We ran r2SCAN meta-GGA on a neutral vacant In site (VIn) (site 1 of 3) in monoclinic ordered In0.75Ga0.25P (space group Cm) (32-atom cell) (remark: doubtful: the moment doesn't fit the electron count, so bands are partly filled on this k-mesh) and found that its net spin moment of the cell is 1.518 μB and its largest spin moment on one atom is 0.241 μB.
When a neutral N self-interstitial (N_{i}) in trigonal ordered Ga0.25Al0.75N (space group P3m1) (under +3% of biaxial strain in the (0001) plane, 32-atom cell) is calculated with GGA-PBEsol (remark: doubtful), the net spin moment of the cell is 1 μB.
When Pb replacing In (PbIn) in a sheet of ordered In0.5Ga0.5Se (1 in 9) is calculated with r2SCAN meta-GGA (remark: doubtful), the net spin moment of the cell is 1 μB.
When W replacing Nb (WNb) in rhombohedral ordered LiTa0.5Nb0.5O3 (space group R3) (1 in 4) is calculated with r2SCAN meta-GGA, the net spin moment of the cell is 1 μB and the largest spin moment on one atom is 0.675 μB.
We ran GGA-PBEsol on a neutral K-on-Mg antisite in K6MgO4 (space group P63mc) (44-atom cell) and found that its net spin moment of the cell is 0.963 μB and its largest spin moment on one atom is 0.205 μB.
When Te replacing P (TeP) in trigonal Al3NPAs (space group P3m1) (1 in 4) is calculated with GGA-PBEsol (remark: doubtful), the net spin moment of the cell is 0.326 μB and the largest spin moment on one atom is 0.022 μB.
We ran DFT-LDA on a neutral vacant N site (VN) (site 2 of 2) in hexagonal BN (space group P-6m2) (48-atom cell) (remark: doubtful: the moment doesn't fit the electron count, so bands are partly filled on this k-mesh) and found that its net spin moment of the cell is 0.777 μB and its largest spin moment on one atom is 0.139 μB.
We ran r2SCAN meta-GGA on a neutral vacant Ge site (VGe) in antifluorite Ca2Ge (48-atom cell) (remark: doubtful: the moment doesn't fit the electron count, so bands are partly filled on this k-mesh) and found that its net spin moment of the cell is 1.25 μB and its largest spin moment on one atom is 0.015 μB.
We ran SCAN on Pb replacing Sc (PbSc) (next to 4 S and 2 Se) in a sheet of ordered Sc2S1.5Se1.5 (1 in 8) (remark: doubtful: the moment doesn't fit the electron count, so bands are partly filled on this k-mesh) and found that its net spin moment of the cell is 0.556 μB and its largest spin moment on one atom is 0.133 μB.
We ran r2SCAN+rVV10 on Ni replacing Pd (NiPd) (next to 12 Pd) in trigonal PtPd2 (space group P-3m1) (1 in 16) and found that its net spin moment of the cell is 8.523 μB and its largest spin moment on one atom is 1.316 μB.
We ran GGA-PBEsol on a neutral Na self-interstitial (Na_{i}) in monoclinic ordered Cs0.5Na0.5HO (space group Pm) (48-atom cell) (remark: doubtful) and found that its net spin moment of the cell is 0.213 μB and its largest spin moment on one atom is 0.007 μB.
We ran GGA-PBE on a neutral Sc self-interstitial (Sc_{i}) in trigonal ordered Sc0.5Al0.5N (space group P3m1) (36-atom cell) and found that its net spin moment of the cell is 1 μB and its largest spin moment on one atom is 0.159 μB.